DFT results

We ran r2SCAN meta-GGA on Y5TiP6 (space group C2/m) and found that its optical dielectric constant (real part, 633 nm) is 8.6 and its optical dielectric constant (imaginary part, 633 nm) is 12.
When Au3InGa7 (space group R-3c) is calculated with r2SCAN meta-GGA, the optical dielectric constant (real part, 633 nm) is -27 and the optical dielectric constant (imaginary part, 633 nm) is 34.